We ran rev-vdW-DF2 on the reaction AlH3(N(CH3)3)* → AlH3* + N(CH3)3* on Al/Co-terminated CoAl(110) (remark: this method missed its lab check; it probably has a faster way to split) and found that its activation barrier relative to the adsorbed reactant is 0.77 eV and its transition-state energy referenced to the vapor-phase reactant is -2.67 eV. When the reaction IrO(CH2CHCHCH2)* → Ir(CH2CHCHCH2)* + O* on Ir(211) is calculated with rev-vdW-DF2 (remark: this method missed its lab check; the barrier may be far too high, as the path may not begin at the reactant's lowest pose), the activation barrier relative to the adsorbed reactant is 0.68 eV. When the reaction Ti(cyclo[CCHCHCHCHCH])(C6H6)* → Ti(C6H6)* + cyclo[CCHCHCHCHCH]* on Si-terminated C49-TiSi2(021) (axes a < c < b) is calculated with r2SCAN+rVV10//rev-vdW-DF2 (remark: the same calculation in rev-vdW-DF2 missed its lab check), the activation barrier relative to the adsorbed reactant is 0.50 eV. When the reaction Ni(acac)* → Ni* + acac* on Al/Ni-terminated NiAl(110) (acac: acetylacetonate) is calculated with RPBE//rev-vdW-DF2, the activation barrier relative to the adsorbed reactant is 0.93 eV. We ran optB88-vdW//rev-vdW-DF2 on the surface reaction BCl3_ads → BCl2_ads + Cl_ads on single-crystal Co(0001) (remark: the same calculation in rev-vdW-DF2 missed its lab check) and found that its activation barrier relative to the adsorbed reactant is 0.05 eV and its transition-state energy referenced to the vapor-phase reactant is -1.17 eV. We ran optB88-vdW//rev-vdW-DF2 on the surface reaction CF3CHO_ads → CF3CO_ads + H_ads on single-crystal Rh(211) (remark: the same calculation in rev-vdW-DF2 missed its lab check) and found that its activation barrier relative to the adsorbed reactant is 0.36 eV and its transition-state energy referenced to the vapor-phase reactant is -1.26 eV. We ran r2SCAN+rVV10//rev-vdW-DF2 on the reaction Ti(N(CH3)2)2(NH2)Cl2* → Ti(N(CH3)2)2(NH2)Cl* + Cl* on N/Ti-terminated TiN(100) (remark: the same calculation in rev-vdW-DF2 missed its lab check) and found that its activation barrier relative to the adsorbed reactant is 0.64 eV. We ran optB88-vdW//rev-vdW-DF2 on the reaction Al(C2H5)2Cl* → Al(C2H5)Cl* + C2H5* on Al/Rh-terminated RhAl(110) (remark: the same calculation in rev-vdW-DF2 missed its lab check) and found that its activation barrier relative to the adsorbed reactant is 0.34 eV and its transition-state energy referenced to the vapor-phase reactant is -1.43 eV. We ran RPBE//rev-vdW-DF2 on decomposition of surface-bound SiHCl2 to SiHCl* and Cl* on Ru/Si-terminated CsCl-type RuSi (110) and found that its activation barrier relative to the adsorbed reactant is 0.86 eV. When the decomposition of surface-bound MoBr4 to surface-bound MoBr3 and Br on Mo(110) with 8.0 coadsorbed N atoms per nm² (surface cell area 1.12 nm²) is calculated with optB88-vdW//rev-vdW-DF2 (remark: the same calculation in rev-vdW-DF2 missed its lab check on clean surfaces' barriers; the layer rearranges into a higher form than its reference, and a lower one may exist; an adsorbed state may be short-lived; it may split as it lands; the saddle has no imaginary mode on a rigid slab), the activation barrier relative to the adsorbed reactant is 0.46 eV. We ran rev-vdW-DF2 on the surface reaction cyclo[CH2CH2CH2CH2CH](ads) → cyclo[CH2CH2CH2CHCH](ads) + H(ads) on CoSi2(110) with mixed Co/Si termination (remark: this method missed its lab check) and found that its activation barrier relative to the adsorbed reactant is 0.64 eV. We ran RPBE//rev-vdW-DF2 on the reaction AlH2(EtCp)* → AlH2* + (EtCp)* on Al-terminated RuAl(100) and found that its activation barrier relative to the adsorbed reactant is 0.85 eV and its transition-state energy referenced to the vapor-phase reactant is -0.65 eV. We ran r2SCAN+rVV10//rev-vdW-DF2 on the reaction cyclo[C(CH2CH3)(SiH)CHCHCHCH]* → (EtCp)* + SiH* on Ni/Si-terminated NiSi(010) (axes b < a < c) (remark: the same calculation in rev-vdW-DF2 missed its lab check) and found that its activation barrier relative to the adsorbed reactant is 0.85 eV. When CHCC(ads) → CH(ads) + C2(ads) on Cu(111) is calculated with rev-vdW-DF2 (remark: this method missed its lab check), the activation barrier relative to the adsorbed reactant is 1.77 eV. We ran RPBE//rev-vdW-DF2 on SiH_ads → H_ads + Si_ads on the (10-15) surface of ruthenium and found that its activation barrier relative to the adsorbed reactant is 0.02 eV. We ran r2SCAN+rVV10//rev-vdW-DF2 on CH3* + CH2* formation from C2H5* on the (10-11) plane of ε-TaN with a terminating N layer (remark: the same calculation in rev-vdW-DF2 missed its lab check) and found that its activation barrier relative to the adsorbed reactant is 1.39 eV. When the bond scission of adsorbed SiIN(CH3)2 that gives N(CH3)2* and SiI* on the Si-terminated (10-12) surface of NbSi2 is calculated with r2SCAN+rVV10//rev-vdW-DF2 (remark: the same calculation in rev-vdW-DF2 missed its lab check), the activation barrier relative to the adsorbed reactant is 0.39 eV. When the reaction CH3C(O)N* → CH3CO* + N* on Ni(111) is calculated with RPBE//rev-vdW-DF2, the activation barrier relative to the adsorbed reactant is 1.14 eV. When the surface reaction Al(N(CH3)2)I(ads) → AlI(ads) + N(CH3)2(ads) on aluminum-terminated Al3Ta(110) is calculated with RPBE//rev-vdW-DF2, the activation barrier relative to the adsorbed reactant is 1.08 eV. We ran RPBE//rev-vdW-DF2 on W–O bond scission of WO* to W* + O* over the Si termination of tetragonal WSi2(112) (remark: the saddle has no imaginary mode on a rigid slab; a much lower path may exist) and found that its activation barrier relative to the adsorbed reactant is 2.04 eV. When CH2NH2* dissociation to CH2NH* + H* on Ni-terminated δ-Ni2Si(100) (cell axes ordered b < a < c) is calculated with RPBE//rev-vdW-DF2, the activation barrier relative to the adsorbed reactant is 1.04 eV. We ran RPBE//rev-vdW-DF2 on cleavage of bromine from surface-bound SiBr2I2, with SiBrI2 and Br both staying adsorbed, on TaSi2(10-12) terminated by silicon (remark: the path may rise further; only an estimate, as no saddle converged; further bonds break past the saddle; the reactant is unbound in this method, so this means little) and found that its activation barrier relative to the adsorbed reactant is 0.26 eV. When *CHNH2 → *CNH2 + *H on t-MoSi2(112) (tetragonal phase, Si-terminated) is calculated with optB88-vdW//rev-vdW-DF2 (remark: the same calculation in rev-vdW-DF2 missed its lab check; the surface itself rearranges), the activation barrier relative to the adsorbed reactant is 0.97 eV.